Formula  Symmetry  System  Method  Remark  Result
orthorhombic LaNi  Cmcm  relaxed using the r2SCAN functional, a the shortest axis and b the longest  r2SCAN + SOC + Boltzmann transport with a constant mean free path  the same calculation in r2SCAN missed its lab check; so anisotropic that a polycrystal's value can lie far from the mean  ordinary Hall effect (OHE) coefficient in a weak a-axis magnetic field at 295 K (negative for electrons) -2.84 ×10⁻¹⁰ m³/C; low-field ordinary Hall constant at 295 K for a field applied along the b direction (positive if hole-like) -0.169 ×10⁻¹⁰ m³/C; 295 K low-field ordinary Hall coefficient (B along c, electrons negative, holes positive) -0.176 ×10⁻¹⁰ m³/C; ordinary ⟨R_H⟩ (295 K, B → 0, orientation average) -1.06 ×10⁻¹⁰ m³/C
SO2 on amorphous HfO2 with 6.7 OH/nm²  -  adsorbed without dissociation, 0.84/nm²  ωB97M-V//r2SCAN+rVV10  not checked against measurements; distant slab atoms move, so it may depend on the cell's size; one small patch, and a learned potential made the glass  adsorption energy E_ads (negative = exothermic) -1.10 eV
Ru vacancy on the Ru/Si-terminated (211) surface of CsCl-type RuSi  -  bulk-truncated surface  RPBE  the same calculation in r2SCAN missed its lab check on pure metals' adatoms; a lower path may exist; this ideal face wouldn't be stable in equilibrium  migration barrier perpendicular to [01-1] 2.95 eV
reaction between adsorbed H2O and one oxygen adatom to yield 2 surface-bound OH species on the Al/Co-terminated (110) face of CoAl  -  -  harmonic transition-state theory on RPBE//rev-vdW-DF2  -  log10 of the backward rate constant in site⁻¹ s⁻¹ at 300 °C and unit coverages 11.9
F-transfer step from adsorbed PF2O to the Rh(111) surface, PF2O* → PFO* + F*  -  -  harmonic transition-state theory on optB88-vdW//rev-vdW-DF2  the same calculation in rev-vdW-DF2 missed its lab check on barriers  decadic logarithm of the forward rate coefficient in s⁻¹ at 200 °C 0.2; decadic logarithm of the forward rate coefficient in s⁻¹ at 300 °C 2.4; decadic logarithm of the forward rate coefficient in s⁻¹ at 400 °C 3.9; log10 of the backward rate constant in site⁻¹ s⁻¹ at 300 °C and unit coverages 7.0
hafnium tin carbide MAX phase  -  after r2SCAN structural relaxation  HSE06 + Boltzmann transport with a constant mean free path  the same calculation in r2SCAN missed its lab check  single-band carrier concentration at 295 K from the absolute value of the mean R_H 4.47 ×10²² cm⁻³; Hall mobility μ_H at 295 K per nanometer of mean free path 0.995 cm²/(V s)
H interstitial in 2:1:2 (In:Ga:Zn) amorphous In-Ga-Zn oxide  -  H in a hydroxyl, charge state q = -1, hydroxyl O attached to Zn at 2.01 Å and to In at 2.25 Å, next O 1.81 Å from this H  DFT (r2SCAN)  a learned potential made the glass; this method's wavenumbers just missed their lab check  harmonic vibrational frequency of the O-H stretch 3396 cm^-1; oxygen–hydrogen bond length 0.981 Å; QTAIM charge of H 0.59 e
amorphous In-Ga-Zn oxide (In:Ga:Zn = 1:3:6)  -  O atom (bonded to 3 Ga; 2.87 Å from the defect) at an O vacancy holding two H (charge 0; as two H on metals; the missing O was bonded to 1 Ga and 3 Zn; nearest metals Ga at 1.9 Å, Zn at 2.0 Å, Zn at 2.0 Å, Zn at 2.3 Å and Ga at 3.4 Å)  LAK on r2SCAN geometries  such values missed their lab check; a learned potential made the glass  oxygen-17 quadrupolar coupling C_Q 5.70 MHz
the transition state of the gas-phase protolysis RhH(CO)4 + HI → RhI(CO)4 + H2  -  singlet path  ωB97X-D3(BJ)  -  imaginary frequency magnitude 424 cm^-1; r_Rh–H (extra reactant–reactant bond) 2.13 Å; Mayer bond order (MBO) of the additional Rh–H bond linking the reactants 0.18; Hirshfeld partial charge summed over the first reactant's atoms 0.50 e
N3≡Si• dangling bond near the Si3N4/GaN polar-face interfaces  -  1.0 Å into the amorphous Si3N4 from interface 2, the N face, (000-1), of GaN against Si3N4, total charge 0, reaction: Si• + H2 → Si-H + H  r2SCAN+rVV10  one path at one site in one model; the products have a lower arrangement; not checked against measurements  energy of the final state with respect to the neutral dangling bond plus free H2 0.42 eV
Ge (Fd-3m) with C on 1.56% of the Ge sites (6.8×10²⁰ cm⁻³)  -  periodic array of neutral dopants, at the undoped r2SCAN lattice, no spin-orbit coupling, conduction band edge taken at L  LAK on r2SCAN geometries  not checked against measurements  ΔE_C on doping, lowest sublevel of the split edge -0.566 eV; Bloch spectral weight of the lowest-lying level of the split CB edge 12 %; ΔE_C on doping, 2nd-lowest sublevel of the split edge -0.037 eV; spectral weight of the first excited sublevel of the split conduction band minimum (CBM) 70 %; shift of the third-lowest component of the split CBM relative to the undoped CBM 0.063 eV; spectral weight of the third-lowest level into which the conduction band edge splits 11 %
H-transfer step from adsorbed CCCHCHO to the Cu(111) surface, CCCHCHO* → CCCHCO* + H*  -  -  r2SCAN+rVV10//rev-vdW-DF2  not checked against measurements  Δ_rE for separately adsorbed species 0.72 eV